Formula	Symmetry	Case	Theory	Remark	Result
Mn substituted on the Co site in the B20 CoSi(001)/O-terminated low-quartz SiO₂(0001) coincidence interface	-	most energetically favourable site, 1 impurity atom per 1.54 nm², cell matching 8:7, misorientation 0°, strain on SiO₂ 2.9%/1.8%	r2SCAN	an idealized interface, with no sites tried inside the SiO2; the partner has distorted; r2SCAN probably overstates its magnetism; the host has moments that may be an artifact; the interface was relaxed in a higher electronic state	d_min(Mn-O) at the Mn solute 2.12 Å; d_min(Mn-Si) at the Mn solute 2.50 Å; d_min(Mn-Co) at the Mn solute 2.66 Å; q_Bader of the Mn solute 0.86 e; atomic magnetic moment of the Mn solute, Hirshfeld partitioning 3.76 μB; site volume of the Mn solute from Voronoi tessellation 15.6 Å3
cobalt disilicide (CoSi₂)	No. 225	additional atom of boron, Co-site kick-out, with the displaced Co kept in the cell	RPBE	not checked against measurements; probably only metastable against splitting into two defects	defect formation energy relative to the lowest-energy B site at the Co-rich limit where a native defect becomes spontaneous 0.51 eV; defect formation energy relative to the lowest-energy B site at the Si-rich limit where a native defect becomes spontaneous 1.42 eV; formation energy relative to the most stable B site, at the midpoint of the chemical potential range 0.96 eV